PW91 predicts that GaAlPSb (space group Pmm2) (remark: doubtful: the gap is so narrow that the bands may be inverted) has a hole mass (harmonic mean over directions) of 0.135 m_e.

vdW-DF-cx predicts that a freestanding sheet of SnPt2S2Te3Se (+2.4% uniaxial strain along a shortest lattice vector) (remark: doubtful) has a hole mass (harmonic mean over directions) of 0.878 m_e.